Computed values

According to LAK ΔSCF on r²SCAN geometries, a Ga atom (neighbours O at 1.81, 1.81, 1.86 and 1.88 Å; nearest metal Zn at 2.79 Å; 2.4 Å from the defect) at interstitial H (charge +1; as a hydroxyl; nearest metals Ga at 2.4 Å, In at 2.6 Å, Zn at 2.7 Å, Ga at 2.9 Å and Zn at 3.4 Å) in amorphous InGaZnO4 with a low mass density of 5.24 g cm⁻³ (remark: not checked against measurements; a learned potential made the glass; without the cell's charged background, about 0.2 eV higher per unit of positive charge) has a ΔBE(Ga 2p) relative to the Ga mean in the defect-free film of 0.50 eV.

According to r²SCAN ΔSCF, a Ga atom (neighbours O at 1.81, 1.82, 1.89 and 2.05 Å; nearest metal Zn at 2.81 Å; 2.94 Å from the defect) at an O vacancy (charge +2; the missing O was bonded to 2 Ga and 1 Zn; nearest metals Zn at 2.4 Å, Ga at 2.5 Å, Ga at 2.8 Å, Ga at 2.9 Å and Zn at 3.3 Å) in amorphous ternary oxide containing gallium and zinc in a mole ratio of 2 to 1 (remark: not checked against measurements; a learned potential made the glass; without the cell's charged background, about 0.2 eV higher per unit of positive charge) has a ΔBE(Ga 2p) relative to the Ga mean in the defect-free film of 0.50 eV.